DFT results

With r2SCAN+D3(BJ), we obtain for NbSeS in C2/m an E_form of -1.10 eV per atom.
Calculations on orthorhombic Sr2FeCuO4 (strontium iron copper oxide) in No. 38 (1 + 1 superlattice) with WC (remark: doubtful: it includes the strain energy of another functional's geometry) yield an E_form of -2.03 eV per atom.
With GGA-PBEsol, we obtain for cubic UNi4Sn intermetallic in No. 216 an E_form of -0.23 eV per atom.
When Al2Te3 (phase not stated) is measured, the formation enthalpy is -78 kcal/mol, or -0.676 eV/atom (298 K, combustion microbomb calorimetry). Calculations on tetragonal Al2Te3 (aluminium telluride) in No. 109 with r²SCAN yield an E_form of -0.54 eV per atom.
In experiments on TiS2 (hexagonal, P-3m1), the formation enthalpy is -407.1 kJ/mol (298 K). With r2SCAN+rVV10, we obtain for hexagonal TiS2 (titanium(IV) sulfide) in No. 194 (remark: doubtful: it includes the strain energy of another functional's geometry) an E_form of -1.40 eV per atom.
Calculations on CoGaGe in Pnma with r²SCAN yield an E_form of -0.10 eV per atom.
Calculations on rhombohedral CsKRbAu3As2 in No. 166 (2 + 2 superlattice) with OFR2 (remark: doubtful: it includes the strain energy of another functional's geometry) yield an E_form of -0.52 eV per atom.
Calculations on monoclinic Sr4BiSbBr2 in No. 10 (1 + 1 superlattice) with PET-OMat-S (machine-learned potential) yield an E_form of -1.44 eV per atom.
Calculations on orthorhombic Ti3Sb (titanium antimonide) in No. 63 with GGA-PBEsol yield an E_form of -0.41 eV per atom.
Calculations on orthorhombic ZrTiPt2Si4 (zirconium titanium platinum silicide) in No. 38 (1 + 1 superlattice) with MS-PBEl (remark: doubtful: it includes the strain energy of another functional's geometry) yield an E_form of -0.72 eV per atom.
Calculations on MoWCoNi in P4/nmm (1 + 1 superlattice) with GGA-PBEsol yield an E_form of 0.02 eV per atom.
Calculations on tetragonal TaNbAl6 intermetallic in No. 129 (2 + 2 superlattice) with r²SCAN yield an E_form of -0.43 eV per atom.
With r²SCAN, we obtain for MoFe3 in Cmcm (remark: doubtful) an E_form of 0.15 eV per atom.
With GGA-PBEsol, we obtain for orthorhombic Hf2Ir3Ni3 intermetallic in No. 47 an E_form of -0.66 eV per atom.
With TM, we obtain for monoclinic CsRbH2Te2 in No. 11 (2 + 2 superlattice) an E_form of -0.57 eV per atom.
With LDA, we obtain for tetragonal AuInGeSe4 in No. 82 (remark: doubtful: it includes the strain energy of another functional's geometry) an E_form of -0.27 eV per atom.